Compound & Symmetry & System & Functional & Remark & Result \\
\hline
Cu2NiSiSe4 & Fmm2 & - & DFT (PBEsol) & - & mean density of states in a window of roughly ±0.4 eV centred on EF 0.640 states/eV per atom; maximum spin magnetic moment on a single atom 0.343 Bohr magnetons \\
FeCoSnSi3 & C2 & - & r²SCAN-L & - & mean density of states in a window of roughly ±0.4 eV centred on EF 0.613 states/eV per atom \\
BaGaSi & P-6m2 & - & MS-B86bl & - & mean density of states in a window of roughly ±0.4 eV centred on EF 0.460 states/eV per atom; mixing energy relative to BaSi2 and BaGa2 in the P-3m1 structure -25.38 meV atom⁻¹ \\
Pt2Pd2Cd & Immm & - & DFT-LDA & - & mean density of states in a window of roughly ±0.4 eV centred on EF 1.101 states/eV per atom \\
In3TiAl2Sb6 & Pmm2 & - & DFT-LDA & - & mean density of states in a window of roughly ±0.4 eV centred on EF 0.342 states/eV per atom; spin polarization ratio near the Fermi energy 61.40 %; maximum spin magnetic moment on a single atom 0.974 Bohr magnetons \\
Ti4Ru & R-3m & - & SCAN & - & mean density of states in a window of roughly ±0.4 eV centred on EF 0.955 states/eV per atom \\
ordered Ta0.5Nb0.5Pt5 & C2/m & - & r²SCAN+SOC & - & mean density of states in a window of roughly ±0.4 eV centred on EF 0.695 states/eV per atom \\
ordered BaSrZn0.5Cd0.5 & Amm2 & - & vdW-DF3-opt1 & - & mean density of states in a window of roughly ±0.4 eV centred on EF 0.914 states/eV per atom; mixing energy relative to Ba4ZnCd and Sr4ZnCd in the Cmmm structure -0.315 meV atom⁻¹ \\
ordered Ca4Sn0.5Ge0.5P & I4/mmm & under 3 GPa pressure & r²SCAN+SOC & - & mean density of states in a window of roughly ±0.4 eV centred on EF 0.347 states/eV per atom \\
RuAlO4 & P21/c & - & DFT (PBEsol) & - & mean density of states in a window of roughly ±0.4 eV centred on EF 0.560 states/eV per atom; spin polarization ratio near the Fermi energy -17.78 %; Voigt–Reuss–Hill shear modulus 111.8 GPa; E_Hill 290.2 GPa; maximum spin magnetic moment on a single atom 0.390 Bohr magnetons; isotropic Poisson ratio (VRH) 0.298 \\
V3CoIr2 & C2/m & - & HSE12s & - & mean density of states in a window of roughly ±0.4 eV centred on EF 0.652 states/eV per atom; Γ-point frequency of the computational cell's topmost phonon branch 285.6 cm⁻¹ \\
NiAu3Al8 & Pm-3m & - & r²SCAN+rVV10 & doubtful & mean density of states in a window of roughly ±0.4 eV centred on EF 0.293 states/eV per atom \\